DFT results

- CuAsSe<sub>2</sub>, thin (100)-oriented layer, roughly 8 angstroms thick, using the ordered phase's crystallographic axes, outermost arsenic atoms replaced by antimony: HSE E<sub>vac</sub> − E<sub>CBM</sub> 4.18 eV